Computed values

InRuTb2 [Fm-3m] by PBEsol, quasi-harmonic to first order -> orientationally averaged linear TEC α at room temperature (GGA-PBEsol) 11.3 ppm/K, linear thermal expansivity α averaged from 300 K to 1000 K using the PBEsol functional 11.6 ppm/K, thermodynamic Gruneisen parameter γ_th from PBEsol at room temperature 1.70, thermal pressure coefficient αK_T at room temperature (PBEsol) 3.15 MPa/K
Cd3Hg2AuYb3 [P-62m] by PBEsol, quasi-harmonic to first order -> orientationally averaged linear TEC α at room temperature (GGA-PBEsol) 19.3 ppm/K, thermodynamic Gruneisen parameter γ_th from PBEsol at room temperature 1.79, thermal pressure coefficient αK_T at room temperature (PBEsol) 3.24 MPa/K
Ti2Zr [P6/mmm] by PBEsol, quasi-harmonic to first order -> orientationally averaged linear TEC α at room temperature (GGA-PBEsol) 6.8 ppm/K, linear thermal expansivity α averaged from 300 K to 1000 K using the PBEsol functional 7.3 ppm/K, thermodynamic Gruneisen parameter γ_th from PBEsol at room temperature 1.04
BiPb2Tl [P4/mmm] by PBEsol, quasi-harmonic to first order -> orientationally averaged linear TEC α at room temperature (GGA-PBEsol) 27.1 ppm/K, thermodynamic Gruneisen parameter γ_th from PBEsol at room temperature 2.67, thermal pressure coefficient αK_T at room temperature (PBEsol) 3.71 MPa/K
PbTl2Sb [P4/nmm] by PBEsol, quasi-harmonic to first order -> orientationally averaged linear TEC α at room temperature (GGA-PBEsol) 26.9 ppm/K, thermodynamic Gruneisen parameter γ_th from PBEsol at room temperature 2.15, thermal pressure coefficient αK_T at room temperature (PBEsol) 3.08 MPa/K
Ir3Mg2Ge [P63/mmc] by PBEsol, quasi-harmonic to first order -> orientationally averaged linear TEC α at room temperature (GGA-PBEsol) 10.2 ppm/K, linear thermal expansivity α averaged from 300 K to 1000 K using the PBEsol functional 10.7 ppm/K, thermodynamic Gruneisen parameter γ_th from PBEsol at room temperature 2.21, thermal pressure coefficient αK_T at room temperature (PBEsol) 5.57 MPa/K
niobium monoboride [Fm-3m] by PBEsol, quasi-harmonic to first order -> orientationally averaged linear TEC α at room temperature (GGA-PBEsol) 4.6 ppm/K, linear thermal expansivity α averaged from 300 K to 1000 K using the PBEsol functional 5.8 ppm/K, thermodynamic Gruneisen parameter γ_th from PBEsol at room temperature 1.35; vs lab value: NbB (Cmcm): linear thermal expansion coefficient 12.9 10⁻⁶/K (300 to 1300 K)
RhThSi3 [I4mm] by PBEsol, quasi-harmonic to first order -> orientationally averaged linear TEC α at room temperature (GGA-PBEsol) 8.0 ppm/K, linear thermal expansivity α averaged from 300 K to 1000 K using the PBEsol functional 8.6 ppm/K, thermodynamic Gruneisen parameter γ_th from PBEsol at room temperature 1.59, thermal pressure coefficient αK_T at room temperature (PBEsol) 3.44 MPa/K
RhYP [P63/mmc] by PBEsol, quasi-harmonic to first order -> orientationally averaged linear TEC α at room temperature (GGA-PBEsol) 8.0 ppm/K, linear thermal expansivity α averaged from 300 K to 1000 K using the PBEsol functional 8.4 ppm/K, thermodynamic Gruneisen parameter γ_th from PBEsol at room temperature 1.39, thermal pressure coefficient αK_T at room temperature (PBEsol) 3.00 MPa/K
TcScB2 [Pnma] by PBEsol, quasi-harmonic to first order -> orientationally averaged linear TEC α at room temperature (GGA-PBEsol) 5.8 ppm/K, linear thermal expansivity α averaged from 300 K to 1000 K using the PBEsol functional 7.2 ppm/K, thermodynamic Gruneisen parameter γ_th from PBEsol at room temperature 1.38, thermal pressure coefficient αK_T at room temperature (PBEsol) 3.74 MPa/K
PaRhPb [F-43m] by PBEsol, quasi-harmonic to first order -> orientationally averaged linear TEC α at room temperature (GGA-PBEsol) 10.3 ppm/K, linear thermal expansivity α averaged from 300 K to 1000 K using the PBEsol functional 10.7 ppm/K, thermodynamic Gruneisen parameter γ_th from PBEsol at room temperature 2.26, thermal pressure coefficient αK_T at room temperature (PBEsol) 3.93 MPa/K
NiSi4P3 [Pmm2] by PBEsol, quasi-harmonic to first order -> orientationally averaged linear TEC α at room temperature (GGA-PBEsol) 3.2 ppm/K, linear thermal expansivity α averaged from 300 K to 1000 K using the PBEsol functional 4.4 ppm/K, thermodynamic Gruneisen parameter γ_th from PBEsol at room temperature 0.52, thermal pressure coefficient αK_T at room temperature (PBEsol) 1.01 MPa/K
CdHg2Li [Cmcm] by PBEsol, quasi-harmonic to first order -> orientationally averaged linear TEC α at room temperature (GGA-PBEsol) 33.2 ppm/K, thermodynamic Gruneisen parameter γ_th from PBEsol at room temperature 2.36
zinc-blende BP [F-43m] by PBEsol, quasi-harmonic to first order -> orientationally averaged linear TEC α at room temperature (GGA-PBEsol) 3.0 ppm/K, linear thermal expansivity α averaged from 300 K to 1000 K using the PBEsol functional 5.0 ppm/K, thermodynamic Gruneisen parameter γ_th from PBEsol at room temperature 0.71; vs lab value: linear thermal expansion coefficient 3.65 10⁻⁶/K (zincblende)
YB2C [Pmma] by PBEsol, quasi-harmonic to first order -> orientationally averaged linear TEC α at room temperature (GGA-PBEsol) 7.1 ppm/K, linear thermal expansivity α averaged from 300 K to 1000 K using the PBEsol functional 8.9 ppm/K, thermodynamic Gruneisen parameter γ_th from PBEsol at room temperature 1.36
Ag3Ba4 [I-43d] by PBEsol, quasi-harmonic to first order -> orientationally averaged linear TEC α at room temperature (GGA-PBEsol) 23.8 ppm/K, thermodynamic Gruneisen parameter γ_th from PBEsol at room temperature 1.26, thermal pressure coefficient αK_T at room temperature (PBEsol) 1.43 MPa/K